formula & symmetry & case & method & remark & result \\
\hline
cubic ZnS & - & -1% [110] uniaxial strain & DFT-PBE & - & strain energy per atom 0.646 meV per atom; tension-positive uniaxial stress -0.916 GPa \\
MgZn3S4 & P3m1 & +0.75% biaxial strain in the (0001) plane & DFT-PBE & - & strain energy per atom 0.915 meV per atom; ⟨σ$_∥$⟩ (tension positive) 0.822 GPa \\
Zr$_2$MnCoSe$_2$ & R3m & biaxial ε$_∥$ = -2%, (0001) plane & DFT-PBE & - & strain energy per atom 9.302 meV per atom; ⟨σ$_∥$⟩ (tension positive) -4.443 GPa \\
cubic perovskite BaZrO$_3$ & - & biaxial ε$_∥$ = +2%, (111) plane & DFT-PBE & - & strain energy per atom 10.44 meV per atom; ⟨σ$_∥$⟩ (tension positive) 5.574 GPa \\
Ta$_2$O$_5$ & Pmmn & biaxial ε$_∥$ = +0.75%, (001) plane & DFT-PBEsol & - & strain energy per atom 2.454 meV per atom; ⟨σ$_∥$⟩ (tension positive) 3.865 GPa \\
SnGeSi$_6$O$_{16}$ & C2 & biaxial ε$_∥$ = +1%, (010) plane & rigid-ion Morse (force field) & - & strain energy per atom 0.240 meV per atom; ⟨σ$_∥$⟩ (tension positive) 0.246 GPa \\
Y$_3$Sc$_4$N$_7$ & Cm & biaxial ε$_∥$ = -2%, (001) plane & SevenNet-l3i5 (machine-learned potential) & - & strain energy per atom 12.74 meV per atom; ⟨σ$_∥$⟩ (tension positive) -8.038 GPa \\
GaAlPAs & R3m & biaxial ε$_∥$ = +0.5%, (11$\bar{2}$0) plane & PET-OMAD-S (machine-learned potential) & - & strain energy per atom 0.537 meV per atom; ⟨σ$_∥$⟩ (tension positive) 0.768 GPa \\
In$_2$AlGaAs$_4$ & Pm & +0.5% [100] uniaxial strain & DFT-PBEsol & - & strain energy per atom 0.177 meV per atom; tension-positive uniaxial stress 0.441 GPa \\
ordered Cd$_{0.25}$Zn$_{0.75}$Te & P3m1 & biaxial ε$_∥$ = +2.4%, (0001) plane & CHGNet 0.3.0 (machine-learned potential) & - & strain energy per atom 4.490 meV per atom; ⟨σ$_∥$⟩ (tension positive) 0.948 GPa \\
In$_2$Al$_4$AsPSb$_4$ & P3m1 & +1.12% shear, axes [1$\bar{1}$00] and [11$\bar{2}$0] & RPBE & doubtful: it includes the strain energy of another functional's geometry & strain energy per atom 0.114 meV per atom \\
demicheleite-(Br) (BiSBr) & Pnma & +0.75% uniaxial strain along [010] & PET-OMat-S+D3(BJ) (machine-learned potential) & - & strain energy per atom 0.233 meV per atom; tension-positive uniaxial stress 0.354 GPa \\